Calculated properties

gas-phase ion-pair formation e⁻ + OMCTS → C8H23O4Si4⁺ (SMILES [CH2][Si]1(C)O[Si](C)(C)O[Si](C)(C)O[Si](C)(C)O1) (rearranged) + H⁻ + e⁻, parent molecule: octamethylcyclotetrasiloxane by B2GP-PLYP-D3(BJ)//ωB97X-D3(BJ) (remark: not checked against measurements) → thermochemical threshold energy at 0 K 9.03 eV
gaseous Mo(PF3), name: (trifluorophosphine)molybdenum by binary-encounter-Bethe (BEB) theory on Hartree-Fock orbitals with an ωB97M-V threshold (remark: not checked against measurements; Hartree-Fock's electronic state may differ from DFT's; a ground state's spin is unsure) → electron-impact ionization rate coefficient (Maxwellian electrons, kT = 2 eV) 9.3e-16 m³/s, electron-impact ionization rate coefficient (Maxwellian electrons, kT = 3 eV) 4.6e-15 m³/s, electron-impact ionization rate coefficient (Maxwellian electrons, kT = 5 eV) 2.1e-14 m³/s, electron-impact ionization rate coefficient (Maxwellian electrons, kT = 10 eV) 8.5e-14 m³/s